DFT results

compound, symmetry, theory, result
Sc2Au4Zn3, "C2/m, #12", r2SCAN meta-GGA, colour CIELAB (L*) 80; colour CIELAB (a*) 1; colour CIELAB (b*) 9; colour CIELAB (C*) 9
C18H13N5, "P-1, #2", r²SCAN+rVV10 shifted to the HSE06 gap, theoretical onset above band gap 0.00 eV; onset of direct absorption at 10 per μm 3.68 eV; direct absorption at 589 nm 0.00 per μm; efficiency of an ideal solar cell 0.5 μm thick by direct absorption 19.4 %
Ca2CuAg, P4/mmm, r2SCAN meta-GGA, states at the Fermi level 0.76 per eV per atom
La4ScMg3, "P4/mmm, #123", r2SCAN meta-GGA, "electrons per atom (filled shells, La 5d) 2.7; band centre from the Fermi level (filled shells, La 5d) -1.10 eV; electrons per atom (filled shells, La 4f) 0.1; band centre from the Fermi level (filled shells, La 4f) -0.62 eV; electrons per atom (filled shells, Sc 3d) 1.5; band centre from the Fermi level (filled shells, Sc 3d) -0.85 eV"